Simulation summary

PBE0-D3(BJ) gives the gas-phase reaction Bi(OtBu)3 + NH3 → Bi(NH2)(OtBu)2 + tBuOH (remark: not checked against measurements) a reaction enthalpy change, ΔH_rxn (298 K) of 32.4 kJ/mol and a ΔrS(298 K, 1 bar) of 42 J/(mol K).